Compound, Symmetry, Case, Theory, Result
Al24Er4Pt9(010) surface, P-1, "terminated by PtAl over Al, Al, PtAl, 2 Al, Al, PtAl, Er, Al and PtAl2 and, on the other side, terminated by 2 Al over Al, PtAl, Er, Al, Pt and 2 Al", r²SCAN, mean surface energy 1.75 J/m²; mean tensile surface stress averaged over directions 1.9 N/m
MgZn4O5, P3m1, "N on O's site, site 1b at 1/3 2/3 0.42", r²SCAN with HSE06 band edges, transition level above valence band (0/-1) 1.61 eV; transition level below conduction band (0/-1) 1.11 eV